{"compound": "SrPb4Se5", "space_group": "R-3m", "method": "strained cells' levels (r2SCAN, without spin-orbit coupling)", "electron deformation potential [eV]": 3.5}
{"compound": "stannite Cu2ZnSiTe4", "space_group": "I-42m", "system": "temperature: 900, bands: hse06, carriers: electrons, doping: 19", "method": "strained cells' levels (r2SCAN, without spin-orbit coupling)", "electron deformation potential [eV]": 4.0}
{"compound": "InSbSe", "space_group": "Pnma, orthorhombic", "system": "temperature: 600, bands: hse06, carriers: electrons, doping: 19", "method": "strained cells' levels (r2SCAN, without spin-orbit coupling)", "electron deformation potential [eV]": 2.7}
{"compound": "Ba2ThTe4", "space_group": "Pbam, orthorhombic", "system": "temperature: 900, bands: hse06, carriers: electrons, doping: 19", "method": "strained cells' levels (r2SCAN, without spin-orbit coupling)", "electron deformation potential [eV]": 2.6}
{"compound": "Zr10Co5Ir4CuSn2Bi8", "space_group": "P-4, tetragonal", "system": "temperature: 900, bands: hse06, carriers: electrons, doping: 19", "method": "strained cells' levels (r2SCAN, without spin-orbit coupling)", "electron deformation potential [eV]": 0.7}
{"compound": "Cu3SnP7", "space_group": "P2_1/m, monoclinic", "system": "temperature: 600, bands: hse06, carriers: electrons, doping: 19", "method": "strained cells' levels (r2SCAN, without spin-orbit coupling)", "electron deformation potential [eV]": 2.0}
{"compound": "In4Se3", "space_group": "Pnnm, orthorhombic", "system": "temperature: 600, bands: hse06, carriers: electrons, doping: 19", "method": "strained cells' levels (r2SCAN, without spin-orbit coupling)", "electron deformation potential [eV]": 2.5}
{"compound": "ordered W0.5Mo0.5Te2", "space_group": "P-6m2, hexagonal", "system": "temperature: 900, bands: hse06, carriers: electrons, doping: 19", "method": "strained cells' levels (r2SCAN, without spin-orbit coupling)", "electron deformation potential [eV]": 2.1}
{"compound": "GaAsSe", "space_group": "R-3m, rhombohedral", "system": "temperature: 600, bands: hse06, carriers: electrons, doping: 19", "method": "strained cells' levels (r2SCAN, without spin-orbit coupling)", "electron deformation potential [eV]": 3.3}
{"compound": "HgAs2", "space_group": "P4_32_12, tetragonal", "system": "temperature: 600, bands: hse06, carriers: electrons, doping: 19", "method": "strained cells' levels (r2SCAN, without spin-orbit coupling)", "electron deformation potential [eV]": 1.0}
{"compound": "ordered Hg0.25Cd0.75Sb0.75As0.5P0.75", "space_group": "P2_1, monoclinic", "system": "temperature: 600, bands: hse06, carriers: electrons, doping: 19", "method": "strained cells' levels (r2SCAN, without spin-orbit coupling)", "electron deformation potential [eV]": 1.6}
{"compound": "ordered RbNaSnSbBr0.5Cl0.5", "space_group": "R3m, rhombohedral", "system": "temperature: 600, bands: hse06, carriers: electrons, doping: 19", "method": "strained cells' levels (r2SCAN, without spin-orbit coupling)", "electron deformation potential [eV]": 3.5}
{"compound": "Ag2MgSiSe4", "space_group": "I-42m", "method": "strained cells' levels (r2SCAN, without spin-orbit coupling)", "electron deformation potential [eV]": 4.6}
{"compound": "Sr4Cu2O7", "space_group": "P2_1/c, monoclinic", "method": "strained cells' levels (r2SCAN, without spin-orbit coupling)", "electron deformation potential [eV]": 0.6}
{"compound": "AgGaTe2", "space_group": "Pna2_1, orthorhombic", "system": "temperature: 900, bands: hse06, carriers: electrons, doping: 19", "method": "strained cells' levels (r2SCAN, without spin-orbit coupling)", "electron deformation potential [eV]": 6.3}
{"compound": "PbMoO4", "space_group": "I4_1/amd, tetragonal", "system": "temperature: 900, bands: hse06, carriers: electrons, doping: 19", "method": "strained cells' levels (r2SCAN, without spin-orbit coupling)", "electron deformation potential [eV]": 1.3}